DFT results

We ran SCAN+rVV10 on AgCu2F8Sc [I-4] and found that its highest spin moment of any atom is 0.804 μ_B.
We ran GGA-PBEsol on LiTiIrSi [F-43m] and found that its bulk modulus K is 185 GPa.
We ran GGA-PBEsol on ordered La2Ni2GeAs0.5P0.5 [Imm2] (uniaxial [010] strain of +2.4%) and found that its V/N is 20.1 A^3/atom.
We ran GGA-PBEsol on Al4AuGa2La [P4/mmm] and found that its V/N is 19.1 A^3/atom.
When Au2LiMgSc8Zn4 [P2/m] is calculated with N12 (remark: doubtful: it includes the strain energy of another functional's geometry), the enthalpy of formation is -0.31 eV/atom.
We ran r²SCAN on HfTa3Nb4 [I4/mmm] and found that its V/N is 18.4 A^3/atom.
We ran SCAN+rVV10 on GdSiZn [P-6m2] and found that its net magnetization is 2.48 μB per atom.
We ran HSE06+D3(BJ) on C18H10Te2 [P21/c] and found that its bulk modulus K is 11 GPa.